Calculated properties

formula, symmetry, system, method, remark, result
surface reaction WOF₄_ad → WF₄_ad + O_ad on Si-terminated WSi₂(112) (tetragonal phase) in the presence of 18.5 coadsorbed W per nm², -, cell cross-section 1.24 nm^2, r²SCAN+rVV10//rev-vdW-DF2, "the same calculation in rev-vdW-DF2 missed its lab check on clean surfaces' barriers; an adsorbed state may be short-lived; it may split as it lands; the barrier may be too high, as the path starts above the reactants' lowest state; the surface itself rearranges; the layer is metastable; further bonds break past the saddle", "forward barrier E_a,fwd, referenced to the adsorbed reactant 1.06 eV"
the aqueous cleavage of the Si-N bond of Si(NHSiH3)2(NH2)-NHSiH3 (a cluster model of silicon nitride) by HF, -, "3 further explicit waters, etchant at 1 mol/L, associative path", ωB97M-V/SMD//B3LYP-D4, this method missed its lab check, "G_rel of the 4th intermediate (adduct, 25 °C, separated reactants as reference) -11.5 kJ mol⁻¹; fourth transition-state free energy with respect to infinitely separated reactants (silicon–nitrogen bond cleavage, 25 °C) -4.6 kJ mol⁻¹"
amorphous In-Ga-Zn-O (In:Ga:Zn = 10:1:1), -, "In atom (bonded to 6 O at 2.06 to 2.51 Å), no defects, quench #6", LAK on r²SCAN geometries, "such values missed their lab check, which had only other elements; a learned potential made the glass", C_Q(¹¹⁵In) -340 MHz
ordered Hf₀.₅Zr₀.₅O₂, Pc, "Al on the Zr site paired with N on the O site, polar orthorhombic phase, Hf and Zr in alternate (001) planes, charge +1, spin 1/2, on the O site with 1 Hf and 2 Zr at a mean 2.11 Å, about C1 symmetry, nucleus: Zr with 7 O at 2.09 to 2.31 Å, 3.13 Å from the atom with the most spin", HSE06, the isotropic part is numerically unsure by about 3 MHz; the isotropic part lacks core polarization, ⁹¹Zr isotropic hyperfine coupling constant -16.6 MHz